First-principles data

orthorhombic FeGeS (Pmn2₁) / r2SCAN / reflectance at a wavelength of 58.4 nm from time-dependent density functional theory 23.0 % / reflectance at a wavelength of 30.4 nm from time-dependent density functional theory 0.41 % / 1/α at 58.4 nm (TDDFT) 11.2 nm / 1/α at 30.4 nm (TDDFT) 43.6 nm
MoOsB4 (Pmma) / r2SCAN / reflectance at a wavelength of 58.4 nm from time-dependent density functional theory 44.8 % / reflectance at a wavelength of 30.4 nm from time-dependent density functional theory 1.08 % / 1/α at 58.4 nm (TDDFT) 5.6 nm / 1/α at 30.4 nm (TDDFT) 18.0 nm
tetragonal MgBeSiS₄ (I4̄) / r2SCAN / reflectance at a wavelength of 58.4 nm from time-dependent density functional theory 9.9 % / reflectance at a wavelength of 30.4 nm from time-dependent density functional theory 0.21 % / 1/α at 58.4 nm (TDDFT) 20.1 nm / 1/α at 30.4 nm (TDDFT) 356.4 nm / ratio of the absorption depth at 30.4 nm to that at 58.4 nm 17.8
tetragonal LiAl₅S₈ (P4̄) / LDA / reflectance at a wavelength of 58.4 nm from time-dependent density functional theory 7.6 % / reflectance at a wavelength of 30.4 nm from time-dependent density functional theory 0.20 % / 1/α at 58.4 nm (TDDFT) 25.1 nm / 1/α at 30.4 nm (TDDFT) 395.8 nm
IrBeB (Pnma) / r2SCAN / reflectance at a wavelength of 58.4 nm from time-dependent density functional theory 29.3 % / reflectance at a wavelength of 30.4 nm from time-dependent density functional theory 1.3 % / 1/α at 58.4 nm (TDDFT) 6.4 nm / 1/α at 30.4 nm (TDDFT) 19.3 nm
AlSi2As (R3m) / r2SCAN / reflectance at a wavelength of 58.4 nm from time-dependent density functional theory 4.5 % / reflectance at a wavelength of 30.4 nm from time-dependent density functional theory 0.13 % / 1/α at 58.4 nm (TDDFT) 76.5 nm / 1/α at 30.4 nm (TDDFT) 164.8 nm
orthorhombic Re₅RuB₂ (Amm2) / r2SCAN / reflectance at a wavelength of 58.4 nm from time-dependent density functional theory 41.3 % / reflectance at a wavelength of 30.4 nm from time-dependent density functional theory 0.57 % / 1/α at 58.4 nm (TDDFT) 4.2 nm / 1/α at 30.4 nm (TDDFT) 34.2 nm
MoRe3Os4 (P-6m2) / r2SCAN / reflectance at a wavelength of 58.4 nm from time-dependent density functional theory 47.1 % / reflectance at a wavelength of 30.4 nm from time-dependent density functional theory 0.78 % / 1/α at 58.4 nm (TDDFT) 3.8 nm / 1/α at 30.4 nm (TDDFT) 19.0 nm
MoRuB4 (Pmma) / r2SCAN / reflectance at a wavelength of 58.4 nm from time-dependent density functional theory 41.6 % / reflectance at a wavelength of 30.4 nm from time-dependent density functional theory 1.07 % / 1/α at 58.4 nm (TDDFT) 5.9 nm / 1/α at 30.4 nm (TDDFT) 16.8 nm
Re4RuAl3 (P4/mmm) / r2SCAN / reflectance at a wavelength of 58.4 nm from time-dependent density functional theory 28.2 % / reflectance at a wavelength of 30.4 nm from time-dependent density functional theory 0.35 % / 1/α at 58.4 nm (TDDFT) 6.3 nm / 1/α at 30.4 nm (TDDFT) 41.4 nm
tetragonal BeSiS₃ (P4₂/mnm) / r2SCAN / reflectance at a wavelength of 58.4 nm from time-dependent density functional theory 15.0 % / reflectance at a wavelength of 30.4 nm from time-dependent density functional theory 0.29 % / 1/α at 58.4 nm (TDDFT) 16.0 nm / 1/α at 30.4 nm (TDDFT) 291.3 nm
hexagonal OsTc₃N₂ (P6₃/mmc) / r2SCAN / reflectance at a wavelength of 58.4 nm from time-dependent density functional theory 32.6 % / reflectance at a wavelength of 30.4 nm from time-dependent density functional theory 0.58 % / 1/α at 58.4 nm (TDDFT) 4.1 nm / 1/α at 30.4 nm (TDDFT) 21.8 nm
hexagonal Re₇Ir (P6₃/mmc) / r2SCAN / reflectance at a wavelength of 58.4 nm from time-dependent density functional theory 49.4 % / reflectance at a wavelength of 30.4 nm from time-dependent density functional theory 0.39 % / 1/α at 58.4 nm (TDDFT) 3.8 nm / 1/α at 30.4 nm (TDDFT) 31.8 nm
rhombohedral RhIr₄ (R3̄m) / r2SCAN / reflectance at a wavelength of 58.4 nm from time-dependent density functional theory 30.8 % / reflectance at a wavelength of 30.4 nm from time-dependent density functional theory 3 % / 1/α at 58.4 nm (TDDFT) 3.5 nm / 1/α at 30.4 nm (TDDFT) 13.1 nm
tetragonal VS₂ (I4̄2d) / LDA / reflectance at a wavelength of 58.4 nm from time-dependent density functional theory 9.6 % / reflectance at a wavelength of 30.4 nm from time-dependent density functional theory 0.06 % / 1/α at 58.4 nm (TDDFT) 15.6 nm / 1/α at 30.4 nm (TDDFT) 110.2 nm
hexagonal Re₁₄RuOs (P6̄m2) / r2SCAN / reflectance at a wavelength of 58.4 nm from time-dependent density functional theory 49.7 % / reflectance at a wavelength of 30.4 nm from time-dependent density functional theory 0.29 % / 1/α at 58.4 nm (TDDFT) 3.9 nm / 1/α at 30.4 nm (TDDFT) 37.2 nm